First-principles data

## displacement of one H2O from [Co(H3SiO4)(H2O)5]²⁺(aq) by H3SiO4⁻(aq) to form [Co(H3SiO4)2(H2O)4]⁺(aq), ligand, in any protonation state: silicate
ωB97M-V/C-PCM//B3LYP-D4 with no outer waters results
remark: the same calculation in ωB97M-V/SMD missed its lab check
log10 of the binding constant at 25 °C: 24.5

## I⁻ coordination to aqueous [InI(H2O)5]²⁺ forming [InI2(H2O)4]⁺ and releasing H2O
PBE0-D3(BJ)/SMD//B3LYP-D4 with no outer waters results
remark: the same calculation in ωB97M-V/SMD missed its lab check; the method's mean absolute error on like measurements is 10.0 log units
log10 of the binding constant at 25 °C: 8.5

## the aqueous equilibrium [Pb(H2O)6]²⁺ + HPO4²⁻ ⇌ [Pb(HPO4)(H2O)4] + 2 H2O, ligand, in any protonation state: phosphate
ωB97M-V/SMD//B3LYP-D4 with no outer waters results
remark: this method missed its lab check; the method's mean absolute error on like measurements is 9.3 log units
log10 of the binding constant at 25 °C: 13.3
standard Gibbs energy of reaction at 25 °C: -76.0 kJ/mol

## the aqueous equilibrium [Pd(H2O)4]²⁺ + I⁻ ⇌ [PdI(H2O)3]⁺ + H2O
ωB97M-V/SMD//B3LYP-D4 with 12 explicit outer waters plus a DLPNO-CCSD(T) correction found without them results
remark: the same calculation in ωB97M-V/SMD missed its lab check; the method's mean absolute error on like measurements is 2.3 log units; a structure keeps a stray imaginary mode
log10 of the binding constant at 25 °C: 10.4

## reaction [In(H2O)6]³⁺ + C5H8NO2⁻ ⇌ [In(C5H8NO2)(H2O)4]²⁺ + 2 H2O in aqueous solution, ligand, in any protonation state: L-prolinate
r²SCAN-D4/SMD//B3LYP-D4 with 12 explicit outer waters results
remark: the same calculation in ωB97M-V/SMD missed its lab check; the method's mean absolute error on like measurements is 2.9 log units
log10 of the binding constant at 25 °C: 9.5

## coordination of the C6H6NO6³⁻ ligand to [Co(H2O)6]²⁺ that forms [Co(C6H6NO6)(H2O)2]⁻ and liberates 4 H2O under aqueous conditions, ligand, in any protonation state: nitrilotriacetate
ωB97M-V/SMD//B3LYP-D4 with 12 explicit outer waters results
remark: this method missed its lab check; the method's mean absolute error on like measurements is 2.5 log units
log10 of the binding constant at 25 °C: 17.0
standard Gibbs energy of reaction at 25 °C: -96.8 kJ/mol

## reaction [Al(H2O)6]³⁺ + C9H6NO⁻ ⇌ [Al(C9H6NO)(H2O)4]²⁺ + 2 H2O in aqueous solution, ligand, in any protonation state: 8-hydroxyquinolinate
ωB97M-V/SMD//B3LYP-D4 with 12 explicit outer waters plus a DLPNO-CCSD(T) correction found without them results
remark: the same calculation in ωB97M-V/SMD missed its lab check; the method's mean absolute error on like measurements is 2.3 log units
log10 of the binding constant at 25 °C: 11.5

## reaction [Fe(H2O)6]³⁺ + C9H6NO⁻ ⇌ [Fe(C9H6NO)(H2O)4]²⁺ + 2 H2O in aqueous solution, ligand, in any protonation state: 8-hydroxyquinolinate
ωB97M-V/SMD//B3LYP-D4 with no outer waters results
remark: this method missed its lab check; the method's mean absolute error on like measurements is 9.3 log units; a ligand is largely a radical, so the oxidation state is only formal
log10 of the binding constant at 25 °C: 30.0
standard Gibbs energy of reaction at 25 °C: -171.3 kJ/mol

## reaction [Ce(H2O)8]³⁺ + C3H6NO2⁻ ⇌ [Ce(C3H6NO2)(H2O)6]²⁺ + 2 H2O in aqueous solution, ligand, in any protonation state: β-alaninate
LC-ωPBE-D3(BJ)/SMD//B3LYP-D4 with no outer waters results
remark: the same calculation in ωB97M-V/SMD missed its lab check; the method's mean absolute error on like measurements is 10.4 log units
log10 of the binding constant at 25 °C: 10.3

## the aqueous equilibrium [Rh(H2O)6]³⁺ + C3H3N2⁻ ⇌ [Rh(C3H4N2)(OH)(H2O)4]²⁺ + H2O, ligand, in any protonation state: pyrazole
LC-ωPBE-D3(BJ)/SMD//B3LYP-D4 with no outer waters results
remark: the same calculation in ωB97M-V/SMD missed its lab check; the method's mean absolute error on like measurements is 10.4 log units
log10 of the binding constant at 25 °C: 37.0

## ligand substitution [Ru(NO3)(H2O)5]⁺ + NO3⁻ → [Ru(NO3)2(H2O)4] + H2O in aqueous solution, ligand, in any protonation state: nitrate
PBE0-D3(BJ)/SMD//B3LYP-D4 with 12 explicit outer waters results
remark: the same calculation in ωB97M-V/SMD missed its lab check; the method's mean absolute error on like measurements is 3.3 log units
log10 of the binding constant at 25 °C: 0.6

## the aqueous equilibrium [Fe(C6H5N3)(H2O)5]³⁺ + C6H5N3 ⇌ [Fe(C6H5N3)2(H2O)4]³⁺ + H2O, ligand, in any protonation state: benzotriazole
r²SCAN-D4/SMD//B3LYP-D4 with 12 explicit outer waters results
remark: the same calculation in ωB97M-V/SMD missed its lab check; the method's mean absolute error on like measurements is 2.9 log units
log10 of the binding constant at 25 °C: 0.7

## aqueous equilibrium [Pd(SO4)(H2O)3] + SO4²⁻ ⇌ [Pd(SO4)2(H2O)2]²⁻ + H2O, ligand, in any protonation state: sulfate
ωB97M-V/C-PCM//B3LYP-D4 with no outer waters results
remark: the same calculation in ωB97M-V/SMD missed its lab check
log10 of the binding constant at 25 °C: 15.0

## the aqueous equilibrium [Mo(H2O)6]³⁺ + C3H2O4²⁻ ⇌ [Mo(C3H2O4)(H2O)4]⁺ + 2 H2O, ligand, in any protonation state: malonate
ωB97M-V/SMD//B3LYP-D4 with no outer waters results
remark: this method missed its lab check; the method's mean absolute error on like measurements is 9.3 log units
log10 of the binding constant at 25 °C: 24.0
standard Gibbs energy of reaction at 25 °C: -136.9 kJ/mol

## the aqueous equilibrium [Cd(H3SiO4)(H2O)5]⁺ + H3SiO4⁻ ⇌ [Cd(H3SiO4)2(H2O)4] + H2O, ligand, in any protonation state: silicate
r²SCAN-D4/SMD//B3LYP-D4 with 12 explicit outer waters results
remark: the same calculation in ωB97M-V/SMD missed its lab check; the method's mean absolute error on like measurements is 2.9 log units
log10 of the binding constant at 25 °C: 2.7

## complexation reaction [Mo(H2O)6]³⁺ + C6H4O2²⁻ = [Mo(C6H4O2)(H2O)4]⁺ + 2 H2O in water, ligand, in any protonation state: catecholate
ωB97M-V/SMD//B3LYP-D4 with 12 explicit outer waters results
remark: this method missed its lab check; the method's mean absolute error on like measurements is 2.5 log units
log10 of the binding constant at 25 °C: 23.1
standard Gibbs energy of reaction at 25 °C: -132.0 kJ/mol

## the aqueous equilibrium [Ni(H2O)6]²⁺ + C6H18N4 ⇌ [Ni(C6H18N4)(H2O)2]²⁺ + 4 H2O, ligand, in any protonation state: triethylenetetramine
LC-ωPBE-D3(BJ)/SMD//B3LYP-D4 with no outer waters results
remark: the same calculation in ωB97M-V/SMD missed its lab check; the method's mean absolute error on like measurements is 10.4 log units
log10 of the binding constant at 25 °C: 33.5

## complexation reaction [Ga(H2O)6]³⁺ + C8H4O4²⁻ = [Ga(C8H4O4)(H2O)4]⁺ + 2 H2O in water, ligand, in any protonation state: phthalate
r²SCAN-D4/SMD//B3LYP-D4 with 12 explicit outer waters results
remark: the same calculation in ωB97M-V/SMD missed its lab check; the method's mean absolute error on like measurements is 2.9 log units
log10 of the binding constant at 25 °C: 3.1

## the aqueous equilibrium [Rh(H2O)6]³⁺ + CH2N5⁻ ⇌ [Rh(CH3N5)(OH)(H2O)4]²⁺ + H2O, ligand, in any protonation state: 5-aminotetrazolate
LC-ωPBE-D3(BJ)/SMD//B3LYP-D4 with no outer waters results
remark: the same calculation in ωB97M-V/SMD missed its lab check; the method's mean absolute error on like measurements is 10.4 log units
log10 of the binding constant at 25 °C: 24.0

## aqueous equilibrium [Co(NO3)2(H2O)3] + NO3⁻ ⇌ [Co(NO3)3(H2O)3]⁻, ligand, in any protonation state: nitrate
ωB97M-V/C-PCM//B3LYP-D4 with no outer waters results
remark: the same calculation in ωB97M-V/SMD missed its lab check
log10 of the binding constant at 25 °C: 0.9

## ligand exchange reaction [Ce(H2O)8]³⁺ + C7H5O2⁻ → [Ce(C7H5O2)(H2O)7]²⁺ + H2O in water, ligand, in any protonation state: benzoate
PBE0-D3(BJ)/SMD//B3LYP-D4 with 12 explicit outer waters results
remark: the same calculation in ωB97M-V/SMD missed its lab check; the method's mean absolute error on like measurements is 3.3 log units
log10 of the binding constant at 25 °C: 3.9

## displacement of 2 H2O from [Pd(C2H8N2)(H2O)2]²⁺(aq) by C2H8N2(aq) to form [Pd(C2H8N2)2]²⁺(aq), ligand, in any protonation state: ethylenediamine
PBE0-D3(BJ)/SMD//B3LYP-D4 with 12 explicit outer waters results
remark: the same calculation in ωB97M-V/SMD missed its lab check; the method's mean absolute error on like measurements is 3.3 log units; a structure keeps a stray imaginary mode
log10 of the binding constant at 25 °C: 20.0

## I⁻ binding to [CoI(H2O)5]⁺ in water (giving [CoI2(H2O)4] + H2O)
PBE0-D3(BJ)/SMD//B3LYP-D4 with 12 explicit outer waters results
remark: the same calculation in ωB97M-V/SMD missed its lab check; the method's mean absolute error on like measurements is 3.3 log units
log10 of the binding constant at 25 °C: -3.6

## ligand-exchange equilibrium [Ce(H2O)8]³⁺ + C2O4²⁻ ⇄ [Ce(C2O4)(H2O)7]⁺ + H2O in aqueous medium, ligand, in any protonation state: oxalate
r²SCAN-D4/SMD//B3LYP-D4 with no outer waters results
remark: the same calculation in ωB97M-V/SMD missed its lab check; the method's mean absolute error on like measurements is 10.1 log units; Ce's f orbital was held fixed, which can move it by several kJ/mol
log10 of the binding constant at 25 °C: 15.1